{"compound": "Hf4Ni4Al2SbAs", "space_group": "I-4, #82", "method": "HSE", "Hill shear modulus [GPa]": 86.97, "E_Hill [GPa]": 216.7, "mixing enthalpy with respect to I-42d Hf2Ni2AlSb and I-42d Hf2Ni2AlAs [meV/atom]": 8.069, "ν_VRH": 0.246, "polycrystalline longitudinal sound velocity [km/s]": 5.180, "polycrystalline transverse sound velocity [km/s]": 3.007}
{"compound": "TaCu5", "space_group": "P4/mmm, #123", "method": "EAM (force field)", "Hill shear modulus [GPa]": 39.67, "E_Hill [GPa]": 107.6, "second-order elastic constant C11 [GPa]": 172.3, "second-order elastic constant C12 [GPa]": 65.89, "second-order elastic constant C13 [GPa]": 125.0, "second-order elastic constant C33 [GPa]": 201.5}
{"compound": "Cd4ZnSSe4", "space_group": "R3m, #160", "method": "Stillinger-Weber (force field)", "Hill shear modulus [GPa]": 32.18, "E_Hill [GPa]": 81.39, "second-order elastic constant C11 [GPa]": 107.8, "second-order elastic constant C12 [GPa]": 37.35, "second-order elastic constant C13 [GPa]": 31.82, "second-order elastic constant C33 [GPa]": 101.8}
{"compound": "Sc2CuAg3Al6", "space_group": "P-6m2", "method": "PET-OMAD-S (machine-learned potential)", "Hill shear modulus [GPa]": 54.56, "E_Hill [GPa]": 138.0, "highest zone-center phonon frequency of the computed cell [cm-1]": 476.0, "ν_VRH": 0.265, "polycrystalline longitudinal sound velocity [km/s]": 5.740, "polycrystalline transverse sound velocity [km/s]": 3.245}
{"compound": "MgCd3Zn2Te6", "space_group": "Cm", "method": "PET-OMat-S (machine-learned potential)", "Hill shear modulus [GPa]": 15.29, "E_Hill [GPa]": 40.23, "highest zone-center phonon frequency of the computed cell [cm-1]": 250.5, "ν_VRH": 0.316, "polycrystalline longitudinal sound velocity [km/s]": 3.314, "polycrystalline transverse sound velocity [km/s]": 1.720}
{"compound": "Zr2TaGe6", "space_group": "C222, #21", "method": "PET-MAD-S 1.6 (machine-learned potential)", "Hill shear modulus [GPa]": 78.19, "E_Hill [GPa]": 191.0, "highest zone-center phonon frequency of the computed cell [cm-1]": 253.4, "mixing enthalpy with respect to P6222 ZrGe2 and P6222 TaGe2 [meV/atom]": 1.004, "ν_VRH": 0.221, "polycrystalline longitudinal sound velocity [km/s]": 5.085}
{"compound": "CoNi3Al3", "space_group": "Imm2, #44", "method": "EAM (force field)", "remark": "doubtful: it relaxed to a cell whose proportions differ from the given one's by over 8%", "Hill shear modulus [GPa]": 30.83, "E_Hill [GPa]": 81.44, "ν_VRH": 0.321, "polycrystalline longitudinal sound velocity [km/s]": 4.563, "polycrystalline transverse sound velocity [km/s]": 2.344, "θD from the mean sound velocity [K]": 329.4}
{"compound": "Mg6NiO8", "space_group": "Fm-3m, #225", "method": "HSE", "Hill shear modulus [GPa]": 115.3, "E_Hill [GPa]": 277.8, "second-order elastic constant C11 [GPa]": 294.6, "second-order elastic constant C12 [GPa]": 87.42, "second-order elastic constant C44 [GPa]": 123.9, "ν_VRH": 0.204}
{"compound": "VRuTe3", "space_group": "R-3", "method": "PET-OMat-S (machine-learned potential)", "Hill shear modulus [GPa]": 29.76, "E_Hill [GPa]": 76.98, "second-order elastic constant C11 [GPa]": 95.37, "second-order elastic constant C12 [GPa]": 39.83, "second-order elastic constant C13 [GPa]": 52.46, "second-order elastic constant C33 [GPa]": 79.27}
{"compound": "RbNa2H3", "space_group": "Immm, #71", "method": "MACE-MPA-0 (machine-learned potential)", "Hill shear modulus [GPa]": 11.81, "E_Hill [GPa]": 29.03, "ν_VRH": 0.229, "polycrystalline longitudinal sound velocity [km/s]": 4.087, "polycrystalline transverse sound velocity [km/s]": 2.422, "θD from the mean sound velocity [K]": 302.0}
{"compound": "Pt3Cu2In", "space_group": "Cmmm, #65", "method": "PET-OMat-S (machine-learned potential)", "Hill shear modulus [GPa]": 54.48, "E_Hill [GPa]": 148.1, "ν_VRH": 0.359, "polycrystalline longitudinal sound velocity [km/s]": 4.040, "polycrystalline transverse sound velocity [km/s]": 1.896, "θD from the mean sound velocity [K]": 257.1}
{"compound": "PbSbO2I", "space_group": "Cmcm, #63", "method": "MACE-MPA-0 (machine-learned potential)", "Hill shear modulus [GPa]": 16.93, "E_Hill [GPa]": 44.42, "ν_VRH": 0.312, "polycrystalline longitudinal sound velocity [km/s]": 2.954, "polycrystalline transverse sound velocity [km/s]": 1.544, "θD from the mean sound velocity [K]": 181.3}